Calculated properties

Task: estimate the DD-PBE0 result for O_i in amorphous InGaZnO4 generated with a cooling rate of 3 K/ps (remark: a learned potential made the glass; not checked against measurements; it may sooner change its charge at most sites; a lower hop is often missed).
Answer: standard deviation over sites of the lowest single-hop barrier (charge 0, the O-O bond passes to another pair of O) 0.27 eV